First-principles data

When TiPdTe4 (No. 10) is calculated with r²SCAN+rVV10, the bulk modulus is 37 GPa. We ran r²SCAN on CaMg6Zr (P4/mmm) and found that its quadrupole coupling size (Zr) is 7.25 MHz and its highest NQR line (Zr) is 2.17 MHz. We ran r²SCAN on SnZn3Mg4 (No. 123) and found that its colour CIELAB (L*) is 90, its colour CIELAB (a*) is 1, its colour CIELAB (b*) is -2 and its colour CIELAB (C*) is 3. We ran r²SCAN on Al8Fe4Sr (No. 139) and found that its interband ε2 (0.5 eV) is 55, its interband ε2 (0.75 eV) is 38, its interband ε2 (1 eV) is 33, its interband ε2 (1.25 eV) is 28, its interband ε2 (1.5 eV) is 20 and its interband ε2 (2 eV) is 17. When Ca2Fr3At2Br5 (No. 139) is calculated with r²SCAN+rVV10, the formation energy is -2.0 eV per atom. We ran r²SCAN+rVV10 on PaIn2LiTe4 (No. 10) and found that its mean Bader charge (Li) is 0.90 e, its mean Bader charge (In) is 0.56 e, its mean Bader charge (Pa) is 1.83 e and its mean Bader charge (Te) is -0.96 e. We ran r²SCAN on SnAuSe2 (No. 166) and found that its formation energy is -0.2 eV per atom. When C15H19NO (No. 2) is calculated with r²SCAN + SOC, the valence spin splitting is 0.00 meV, the valence spin splitting coefficient α is 0.00 eV Å, the conduction spin splitting is 0.00 meV and the conduction spin splitting coefficient α is 0.00 eV Å.